Calculated properties

According to r2SCAN meta-GGA, Mg3AuIn in C2/m has a ΔEf of -0.3 eV atom⁻¹.
According to r2SCAN meta-GGA, double perovskite Ca2ScTaO6 has a ΔEf of -3.5 eV atom⁻¹.
According to r²SCAN+rVV10, C15H18Cl2O in C2 has a ΔEf of -0.1 eV atom⁻¹.
At the r²SCAN+rVV10 level, SrGdCuTeSe2 in Cmcm shows a ΔEf of -1.6 eV atom⁻¹.
According to r2SCAN meta-GGA, CaPt4In6 in P-6m2 has a ΔEf of -0.7 eV atom⁻¹.
According to r2SCAN meta-GGA, Mg3Cu2Ga9 in Immm has a ΔEf of -0.1 eV atom⁻¹.
According to r2SCAN meta-GGA, DyIrSi3 in I4mm has a ΔEf of -0.8 eV atom⁻¹.
At the r2SCAN meta-GGA level, Tb(CH3ON)2(HCO2)3 in C2 shows a ΔEf of -1.1 eV atom⁻¹.